Computed values

Formula	Symmetry	Functional	Result
As₂OSi₂	No. 36	DFT (PBEsol)	lattice constant a 10.40 Å; lattice constant b 6.313 Å; lattice constant c 6.018 Å; density 3.733 g/cm³; mean distance to the nearest neighbour 1.944 Å; shortest distance between two atoms 1.674 Å
AsIn₃P₂	No. 44	r2SCAN meta-GGA	lattice constant a 4.222 Å; lattice constant b 12.67 Å; lattice constant c 5.973 Å; density 5.003 g/cm³; mean distance to the nearest neighbour 2.570 Å; mean distance from As to its 4 nearest neighbours 2.632 Å